Computed values

Crystal  System  Method  Result
aqueous-phase [Ru(C2H3O2)(H2O)5]2+  octahedral, doublet, ligand bound by 1 carboxyl O; ligand, in any protonation state: acetate  ωB97M-V/SMD//B3LYP-D4 with no outer waters  q_IAO(Ru) 1.41 e; intrinsic atomic orbital charge on the acetate ligand -0.49 e; mean IAO partial charge on the H₂O ligands 0.22 e; partial charge on the most positive H atom from intrinsic atomic orbital analysis 0.455 e; spin population ρs(Ru) 0.91
[Ru(C2O4)(H2O)4] in water  octahedral, singlet, ligand bound by 2 carboxyl O; ligand, in any protonation state: oxalate  ωB97M-V/SMD//B3LYP-D4 with no outer waters  q_IAO(Ru) 0.90 e; intrinsic atomic orbital charge on the oxalate ligand -1.53 e; mean IAO partial charge on the H₂O ligands 0.16 e; partial charge on the most positive H atom from intrinsic atomic orbital analysis 0.435 e
[Ru(OH)2(H2O)4] in water  singlet state, distorted octahedral geometry  ωB97M-V/SMD//B3LYP-D4 with no outer waters  q_IAO(Ru) 0.87 e; mean IAO partial charge on the H₂O ligands 0.11 e; mean q_IAO per OH ligand -0.65 e; partial charge on the most positive H atom from intrinsic atomic orbital analysis 0.432 e
aqueous-phase [Ru(NO2)(H2O)5]2+  octahedral, doublet, ligand bound by 1 N; ligand, in any protonation state: nitrite  ωB97M-V/SMD//B3LYP-D4 with no outer waters  q_IAO(Ru) 1.34 e; q_IAO(NO2 ligand) -0.56 e; mean IAO partial charge on the H₂O ligands 0.24 e; partial charge on the most positive H atom from intrinsic atomic orbital analysis 0.460 e; spin population ρs(Ru) 0.94
[Ru(C4H4O5)(H2O)4]⁺(aq)  octahedral, doublet, ligand bound by 1 alcohol O and 1 carboxyl O, protonated at carboxyl O; ligand, in any protonation state: L-malate  ωB97M-V/SMD//B3LYP-D4 with no outer waters  q_IAO(Ru) 1.32 e; intrinsic atomic orbital charge on the L-malate ligand -1.06 e; mean IAO partial charge on the H₂O ligands 0.19 e; partial charge on the most positive H atom from intrinsic atomic orbital analysis 0.448 e; spin population ρs(Ru) 0.84